crystal	case	theory	remark	¹⁷O quadrupolar coupling constant C_Q [MHz]
amorphous indium gallium zinc oxide with an atomic ratio of In:Ga:Zn = 2:1:3	O atom (bonded to 1 In, 1 Ga and 1 Zn; to 1 In, 1 Ga and 2 Zn without the defect; 3.43 Å from the defect) at interstitial H (charge +1; as a hydroxyl; nearest metals Zn at 2.4 Å, Zn at 2.5 Å, Zn at 2.6 Å, Ga at 2.9 Å and Zn at 3.2 Å)	LAK on r2SCAN geometries	such values missed their lab check; a learned potential made the glass; includes a lasting rearrangement of the glass	4.14